DFT results

According to PBE+D3(BJ), B2NP (space group P-6m2, No. 187) has a Voigt–Reuss–Hill shear modulus of 44.05 GPa, an isotropic Young's modulus in the Voigt–Reuss–Hill (VRH) scheme of 113.6 GPa, a c11 of 444.6 GPa, a c12 of 232.7 GPa, a c13 of -2.52 GPa and a c33 of 30.07 GPa.